Computed values

We ran rev-vdW-DF2 on Mo2Sn2S5Se3 in Cm and found that its average bond length from Mo to its 6 closest atoms is 2.480 Å.
We ran DFT-r2SCAN on monoclinic Zr3NbMoWN6 in #8 and found that its average bond length from Mo to its 6 closest atoms is 2.276 Å and its average bond length from W to its 6 closest atoms is 2.306 Å.
We ran DFT-r2SCAN on monoclinic Zr2MoW3N6 in #8 and found that its average bond length from Mo to its 6 closest atoms is 2.230 Å and its average bond length from W to its 6 closest atoms is 2.226 Å.
We ran DFT-PBE on monoclinic ordered W0.5Mo0.5N in #8 and found that its average bond length from Mo to its 6 closest atoms is 2.192 Å.
We ran DFT-PBE on orthorhombic Cr2MoWN4 in #42 (remark: doubtful) and found that its average bond length from Mo to its 6 closest atoms is 2.143 Å.
We ran DFT-PBE on orthorhombic HfMoWTiO8 in #47 and found that its average bond length from Mo to its 6 closest atoms is 2.058 Å.
We ran rev-vdW-DF2 on monoclinic Mo3PtSSe4Te3 in #6 and found that its average bond length from Mo to its 6 closest atoms is 2.609 Å and its average bond length from Pt to its 6 closest atoms is 2.617 Å.
When monoclinic MoW2S6 in #8 is calculated with PBE+D3(BJ), the average bond length from Mo to its 6 closest atoms is 2.406 Å and the average bond length from W to its 6 closest atoms is 2.404 Å.